DFT results

TlZnSbSe$_3$ (No. 11)
functional: r²SCAN+rVV10
main component V$_{zz}$ of the EFG tensor at Sb: -7.99 ×10²¹ V/m²
EFG asymmetry parameter η at the Sb site: 0.09
Sb quadrupolar coupling constant C$_Q$ (absolute value): 105 MHz
highest-frequency Sb NQR line: 31.4 MHz

Ca$_3$ZnIn$_3$Ge$_2$ (No. 189)
functional: r2SCAN
main component V$_{zz}$ of the EFG tensor at Ca: 1.08 ×10²¹ V/m²
EFG asymmetry parameter η at the Ca site: 0.77
Ca quadrupolar coupling constant C$_Q$ (absolute value): 1.07 MHz
highest-frequency Ca NQR line: 0.214 MHz
main component V$_{zz}$ of the EFG tensor at Zn: -0.33 ×10²¹ V/m²
EFG asymmetry parameter η at the Zn site: 0.00

Ba$_3$Mg$_4$In$_2$ (No. 12)
functional: r2SCAN
main component V$_{zz}$ of the EFG tensor at In: 9.84 ×10²¹ V/m²
EFG asymmetry parameter η at the In site: 0.44
In quadrupolar coupling constant C$_Q$ (absolute value): 184 MHz
highest-frequency In NQR line: 30.1 MHz

RbFe(SeO$_4$)$_2$ (No. 150)
functional: r²SCAN+U
main component V$_{zz}$ of the EFG tensor at Rb: 3.32 ×10²¹ V/m²
EFG asymmetry parameter η at the Rb site: 0.00
Rb quadrupolar coupling constant C$_Q$ (absolute value): 10.7 MHz
highest-frequency Rb NQR line: 5.35 MHz
main component V$_{zz}$ of the EFG tensor at Fe: -3.05 ×10²¹ V/m²
EFG asymmetry parameter η at the Fe site: 0.00